Simulation summary

Task: estimate the DFT-r2SCAN result for orthorhombic Ta2CSi in Pmc2_1, No. 26.
Answer: crystallographic density D_x 11.91 g/cm3, mean nearest-neighbour (NN) spacing 2.224 Å, a 3.155 Å, b lattice parameter 5.656 Å, c lattice constant 6.285 Å and mean first-shell distance at the Ta site 2.709 Å

Q: What does DD-r2SCANH give for AgAlSTe in Cc?
A: The calculated VBM–CBM gap is 2.79 eV.

Task: estimate the DFT-r2SCAN result for Sc4Mn5RuSn2 in C2/m.
Answer: heat of formation -0.24 eV/atom

Q: What does DFT-HSE06 give for orthorhombic MgVO3 in Cmcm, No. 63 (-0.8% (100) biaxial strain)?
A: The calculated VBM–CBM gap is 4.06 eV.

Q: What does DFT-HSE06 give for orthorhombic Li2O in Pnma, No. 62 (+1.2% (001) biaxial strain)?
A: The calculated E_g (direct) is 7.379 eV.

Task: estimate the RPA@r2SCAN result for Mg2SiGeO6 in C2/m.
Answer: heat of formation -2.58 eV/atom

Task: estimate the DFT-PBEsol result for hexagonal RhAl3 in P6_3/mmc, No. 194.
Answer: density of states within about 0.2 eV of the Fermi energy 0.210 states/eV per atom, Voigt–Reuss–Hill shear modulus 56.47 GPa, isotropic Young's modulus in the Voigt–Reuss–Hill (VRH) scheme 149.9 GPa, stiffness matrix element C11 234.6 GPa, stiffness matrix element C12 162.9 GPa and stiffness matrix element C13 48.12 GPa

Q: What does DFT-PBEsol give for MgCl2 in I-42d (remark: without LO-TO splitting)?
A: The highest Γ-point phonon frequency is 353 cm-1.

Task: estimate the DFT-r2SCAN result for triclinic Hg2MnZnS2Se2 in P1, No. 1.
Answer: calculated VBM–CBM gap 0.83 eV

Task: estimate the DFT-HSE06 result for orthorhombic CrSi2 in Fddd, No. 70 (+3% (001) biaxial strain, out-of-plane dimension fixed).
Answer: mean nearest-neighbour (NN) spacing 2.461 Å, minimum first-shell distance around Si 2.461 Å and longest Si bond length in the first coordination shell 2.606 Å

Q: What does DFT-r2SCAN give for Li2CrOF5 in Cm?
A: The heat of formation is -2.76 eV/atom.

Q: What does DFT-PBEsol give for tetragonal Nb2Co in I4/mcm, No. 140 (+3% (110) biaxial strain) (remark: without LO-TO splitting)?
A: The highest Γ-point phonon frequency is 288 cm-1.

Q: What does MACE-MPA-0 (machine-learned potential) give for tetragonal MgInZr8Ag2 in I4/mmm, No. 139 (remark: without LO-TO splitting)?
A: The highest Γ-point phonon frequency is 240 cm-1.

Task: estimate the DFT-r2SCAN result for rhombohedral Lu2AsBi in R-3m, No. 166.
Answer: density of states within about 0.2 eV of the Fermi energy 0.139 states/eV per atom

Q: What does HSE03 give for orthorhombic CaAuAg in Imm2, No. 44?
A: The calculated VBM–CBM gap is 0.00 eV.

Task: estimate the BEEF-vdW result for rhombohedral CsRhTe2 in R-3m, No. 166 (remark: without LO-TO splitting).
Answer: highest Γ-point phonon frequency 180 cm-1

Q: What does DFT-HSE06 give for CoPdGe2Si2 in R-3m?
A: The density of states within about 0.2 eV of the Fermi energy is 0.184 states/eV per atom.

Task: estimate the DFT-r2SCAN result for rhombohedral Zr2Ti2C3 in R-3m, No. 166.
Answer: density of states within about 0.2 eV of the Fermi energy 0.654 states/eV per atom

Q: What does DFT-HSE06 give for tetragonal LaRu2GeAs in I4mm, No. 107?
A: The stiffness matrix element C33 is 184.4 GPa, the stiffness matrix element C44 is 81.18 GPa, the ν (Hill average) is 0.238, the v_L (polycrystal) is 5.319 km s⁻¹, the S-wave velocity of the polycrystalline material is 3.120 km s⁻¹ and the Debye temperature from elastic wave velocities is 389.9 K.

Task: estimate the SG4 result for rhombohedral In3Ga2P5 in R3m, No. 160 (remark: doubtful: it includes the strain energy of another functional's geometry).
Answer: heat of formation -0.20 eV/atom

Task: estimate the vdW-DF3-opt1 result for rhombohedral MgZnS2 in R3m, No. 160.
Answer: calculated E_g (direct) 2.295 eV

Task: estimate the HSE12s result for orthorhombic Ba2Br5 in Ibam, No. 72 (-0.75% (001) biaxial strain).
Answer: density of states within about 0.4 eV of the Fermi energy 0.173 states/eV per atom, E_strain 0.617 meV per atom and average in-plane stress (tensile positive) -0.411 GPa

Q: What does rSCAN give for rhombohedral Al4PAs3 in R3m, No. 160 (pressurized to 2 GPa)?
A: The calculated E_g (direct) is 2.579 eV.

Q: What does HISS give for trigonal Ta2Si in P-3m1, No. 164?
A: The density of states within about 0.2 eV of the Fermi energy is 0.228 states/eV per atom and the avg. Fermi velocity v_F is 4.808 10⁵ m/s.

Q: What does DFT-r2SCAN give for tetragonal Ca2PdSn in P4/mmm, No. 123 (remark: doubtful)?
A: The density of states within about 0.2 eV of the Fermi energy is 0.322 states/eV per atom and the avg. Fermi velocity v_F is 8.147 10⁵ m/s.

Task: estimate the r2SCAN+rVV10 result for cubic WRhNi4 in F-43m, No. 216.
Answer: heat of formation -0.05 eV/atom

Q: What does GLLB-SC give for monoclinic BiSbTe2Br2 in Pm, No. 6?
A: The effective mass of electrons is 0.22 m_e.

Q: What does DFT-HSE06 give for rhombohedral NbAs in R3m, No. 160?
A: The density of states within about 0.2 eV of the Fermi energy is 0.397 states/eV per atom and the avg. Fermi velocity v_F is 3.898 10⁵ m/s.

Q: What does DFT-PBEsol give for Y2AlGaW2O12 in P-3?
A: The stiffness matrix element C33 is 154.1 GPa, the stiffness matrix element C44 is 66.35 GPa, the ν (Hill average) is 0.220, the v_L (polycrystal) is 5.348 km s⁻¹, the S-wave velocity of the polycrystalline material is 3.203 km s⁻¹ and the Debye temperature from elastic wave velocities is 472.2 K.

Task: estimate the rev-vdW-DF2 result for Pb4SnS3Se2 in Imm2 (-2% biaxial strain in the (100) plane).
Answer: V/N 27.7 Å3/atom

Task: estimate the PET-OMat-S (machine-learned potential) result for CaZn3Se3Te in R3m.
Answer: heat of formation -0.85 eV/atom

Q: What does DFT (LDA) give for triclinic HgGaAlS3Se in P1, No. 1 (-3% (010) biaxial strain, out-of-plane dimension fixed)?
A: The E_strain is 15.42 meV per atom and the average in-plane stress (tensile positive) is -3.874 GPa.